crystal & space group & method & theoretical energy by which the lowest direct gap exceeds the band gap with the DD-RSH-CAM functional [eV] \\
\hline
half-Heusler ScPtSb & - & DD-RSH-CAM with spin-orbit coupling & 0.38 \\
ZnGaAlO$_4$ & Imma, #74 & DD-RSH-CAM with spin-orbit coupling & 0.08 \\
zinc(II) oxalate & P2$_1$/c, #14 & DD-RSH-CAM with spin-orbit coupling & 0.07 \\
wülfingite (zinc dihydroxide) & - & DD-RSH-CAM with spin-orbit coupling & 0.01 \\
Ca$_6$N$_3$ClF$_2$ & P$\bar{3}$m1, #164 & DD-RSH-CAM & 0.00 \\